Simulation summary

Task: estimate the scalar-relativistic LDA result for a free pair of neutral arsenic and rhenium atoms (lowest electronic state found, relative to the separated-atom limit) (remark: not checked against measurements).
Answer: pair interaction energy at an interatomic distance of 0.8 Å 490.0 eV and pair interaction energy at an interatomic distance of 0.9 Å 297.9 eV

Task: estimate the binary-encounter-Bethe (BEB) theory on Hartree-Fock orbitals with an ωB97M-V threshold result for gaseous AlH(OMe)2 (name: hydridodimethoxoaluminium) (remark: not checked against measurements).
Answer: peak electron-impact total ionization cross section (TICS) 11.4 Å² and electron kinetic energy at the ionisation cross-section peak (E<sub>peak</sub>) 81 eV

Q: What does ωB97X-D3(BJ) give for the gas-phase protolysis Ni(CH2CHCH2)Cp + HI → NiCpI + CH3CHCH2?
A: The entropy of activation at 298 K and 1 bar (singlet pathway, from separated reactants) is -144.5 J/(mol K) and the zero-point energy correction to the activation enthalpy from separated reactants (singlet pathway) is 3.3 kJ/mol.

Q: What does r2SCAN on r2SCAN+rVV10 geometries give for an I atom (bonded to Ti, and to Al of the surface; one of 2 alike) of intact adsorbed TiI4 on clean (110) surface of NiAl (1.08 nm⁻² coverage) (remark: at best metastable, as a reacted form is lower)?
A: The Bader charge on I in the ground state is -0.56 e, the I Bader charge (core-hole state, incl. hole charge) is -0.04 e and the increase in the adsorbate's Bader electron population with the core hole (an overestimate of the charge transfer) is 0.69.

Task: estimate the optB88-vdW//rev-vdW-DF2 result for SiHCH3* → SiCH3* + H* on Co/Si-terminated CoSi2(110) (remark: not checked against measurements).
Answer: reaction energy with each species adsorbed separately -0.24 eV

Q: What does DFT (r2SCAN) give for Mn<sub>Ga</sub> in monoclinic ZnGaInO<sub>4</sub> (P2/m) (cation-ordered supercell, global-minimum configuration found per charge state) (remark: the supercell may bias an open shell's anisotropy; not checked against measurements)?
A: The slope of defect formation energy vs. (001) biaxial tensile strain, charge state +1, Fermi level at VBM is 32 meV/% and the ∂E<sub>form</sub>/∂ε for [100] uniaxial loading with free lateral relaxation, tensile strain positive, charge +1, Fermi energy at the VBM is 29 meV/%.

Q: What does PBE0-D3(BJ)/SMD//B3LYP-D4 give for Si–C bond cleavage by HF in the low-k organosilicate cluster model Si(CH<sub>3</sub>)<sub>2</sub>(OH)-CH<sub>3</sub> in aqueous solution (3 additional explicit water molecules, 1 M etchant, dissociative pathway) (remark: this method missed its lab check)?
A: The activation free energy at 25 °C (largest rise from the reactants or any earlier minimum) is 152.9 kJ/mol and the log10 of the Eyring rate constant per bond (s⁻¹) at 25 °C and 1 M etchant is -14.0.

Task: estimate the r2SCAN + T-matrix and Boltzmann transport result for Pb<sub>Al</sub> in AlN ([defect] = 1×10²⁰ cm⁻³, q = -1, ignoring scattering from mobile carriers) (remark: this method missed its lab check on dopants that give free carriers; the defect's scattering is probably a little low).
Answer: average phonon-defect scattering rate at 2 THz due to force-constant changes only 1.4 ns⁻¹, average phonon-defect scattering rate at 3 THz due to force-constant changes only 13 ns⁻¹, average phonon-defect scattering rate at 4 THz due to force-constant changes only 130 ns⁻¹, average phonon-defect scattering rate at 6 THz due to force-constant changes only 150 ns⁻¹, average phonon-defect scattering rate at 8 THz due to force-constant changes only 110 ns⁻¹ and average phonon-defect scattering rate at 12 THz due to force-constant changes only 89 ns⁻¹